First-principles data

PdSi3Th2 in Fmmm by r²SCAN => compression modulus 129 GPa
GeHf2Mn3 in P6_3/mmc, (10-12) surface plane by r²SCAN => γ_surf 2.16 J m⁻²
MnO6Sm2Ti in P2_1/c by r2SCAN+U (remark: 4f moments left out) => largest atomic magnetic moment 4.17 μ_B, saturation magnetization 0.00 T, energy of the lowest non-ferromagnetic order relative to the ferromagnetic state -3 meV per magnetic atom
Mg2Al2S5 in P-3m1 by r2SCAN+rVV10 => compression modulus 47 GPa
CdHg2MgTe4 in I-42m, (110) surface plane by r2SCAN+rVV10 => γ_surf 0.33 J m⁻²
CaMg3(CO3)4 in R32, (11-23) surface by r2SCAN+rVV10 => γ_surf 0.93 J m⁻²
orthorhombic BW, (111) surface plane by r²SCAN => electron work function 4.78 eV
BiCrO6Te in P-31c by r²SCAN => largest atomic magnetic moment 2.39 μ_B, saturation magnetization 0.00 T, energy of the lowest non-ferromagnetic order relative to the ferromagnetic state -8 meV per magnetic atom
MnNiSi2 in P2_1 by the RPA on formation and cohesion (on r2SCAN's orbitals) => cohesive energy E_coh from ACFDT-RPA 4.24 eV per atom
In2Y3Zn in P4/mmm, (213) surface plane by r²SCAN => electron work function 3.36 eV
HfN4Ti5 in C2/m, (100) surface plane by r²SCAN => γ_surf 1.71 J m⁻²
CoN in F-43m by r²SCAN => ΔE_f 0.15 eV per atom
GeMo in P2_13 by r²SCAN => G-modulus 116 GPa, tensile modulus 292 GPa
Ag3SbTe3 in Pnma, light: sun, lifetime: 1, gap: HSE06, bands: semilocal by HSE06, with r2SCAN's spin-orbit correction => calculated absorber band gap in the cell 1.24 eV
Ba2Ti6O13 in C2/m by r²SCAN => ΔE_f -3.36 eV per atom
ScNiP in Pnma by PBEsol+DMFT at 600 K with a fixed double counting, paramagnetic => DMFT bandgap E_g in the PM phase 0.0 eV, ratio of the DMFT effective mass to the band mass 1.12, Sommerfeld coefficient γ per formula unit from DMFT 0.4 mJ/(mol K²), largest equal-time local moment ⟨m_z²⟩^(1/2) from dynamical mean-field theory (DMFT) 0.98 μ_B, largest long-time local moment (z component, paramagnetic DMFT) 0.00 μ_B